{"compound": "Pd4Os3", "space_group": "C2/m", "system": "lattice fixed to that of Fe3Pd4", "method": "BEEF-vdW", "near-Fermi-level density of states (DOS, window half-width ≈ 0.2 eV) [states/eV per atom]": 1.081}
{"compound": "B2 AlCo", "method": "WC", "near-Fermi-level density of states (DOS, window half-width ≈ 0.2 eV) [states/eV per atom]": 0.495, "mean Fermi velocity ⟨v_F⟩ [10⁵ m/s]": 3.055, "energy per atom referenced to the P213 structure [meV atom⁻¹]": -173.4}
{"compound": "Y2NBi", "space_group": "P4/nmm", "system": "under +6.75% shear between [100] and [001]", "method": "rMS-RPBEl", "near-Fermi-level density of states (DOS, window half-width ≈ 0.2 eV) [states/eV per atom]": 0.078}
{"compound": "Sc2CoAl", "space_group": "P4/mmm", "method": "LDA", "near-Fermi-level density of states (DOS, window half-width ≈ 0.2 eV) [states/eV per atom]": 0.684, "mean Fermi velocity ⟨v_F⟩ [10⁵ m/s]": 3.482, "modulus of rigidity (Hill average) [GPa]": 42.80, "Young's modulus E in the Hill approximation [GPa]": 112.9, "stiffness matrix element C11 [GPa]": 152.2, "stiffness matrix element C12 [GPa]": 92.53}
{"compound": "GaZnAu6", "space_group": "Cmmm", "system": "under +1.5% shear between [010] and [100]", "method": "BEEF-vdW", "near-Fermi-level density of states (DOS, window half-width ≈ 0.2 eV) [states/eV per atom]": 0.309, "strain energy [meV atom⁻¹]": 0.390, "shear stress [GPa]": 0.431}
{"compound": "SrMgAg2In2", "space_group": "P-3m1", "system": "+1% biaxial strain in the (0001) plane, other dimensions held", "method": "r²SCAN", "near-Fermi-level density of states (DOS, window half-width ≈ 0.2 eV) [states/eV per atom]": 0.399, "average of the two in-plane principal stresses (tension taken as positive) [GPa]": 1.447}
{"compound": "P3-type VNaS2", "system": "-2% [11-20] uniaxial strain", "method": "r²SCAN", "remark": "not the ground state; doubtful: the cells may be in different spin or electronic states, so their differences needn't come from the stated change", "near-Fermi-level density of states (DOS, window half-width ≈ 0.2 eV) [states/eV per atom]": 0.302, "mean Fermi velocity ⟨v_F⟩ [10⁵ m/s]": 1.716, "largest single-site spin moment (m_max) [μB]": 1.902}
{"compound": "CsCl-type AlIr", "method": "WC", "near-Fermi-level density of states (DOS, window half-width ≈ 0.2 eV) [states/eV per atom]": 0.320, "mean Fermi velocity ⟨v_F⟩ [10⁵ m/s]": 4.056}
{"compound": "W3Ta2N5", "space_group": "Amm2", "system": "P = 5 GPa", "method": "r²SCAN", "near-Fermi-level density of states (DOS, window half-width ≈ 0.2 eV) [states/eV per atom]": 0.368}
{"compound": "Mn4CoPtNi4", "space_group": "P4/m", "system": "+3% biaxial strain in the (001) plane, other dimensions held", "method": "HSE06", "remark": "not the ground state", "near-Fermi-level density of states (DOS, window half-width ≈ 0.2 eV) [states/eV per atom]": 0.344, "spin polarization near E_F [%]": -34.47, "largest single-site spin moment (m_max) [μB]": 3.995}
{"compound": "CoNi3GeSi3", "space_group": "R3", "method": "rMS-RPBEl", "near-Fermi-level density of states (DOS, window half-width ≈ 0.2 eV) [states/eV per atom]": 0.332}
{"compound": "Ti5IrGa2", "space_group": "I4/mmm", "method": "MS-B86bl", "near-Fermi-level density of states (DOS, window half-width ≈ 0.2 eV) [states/eV per atom]": 0.659}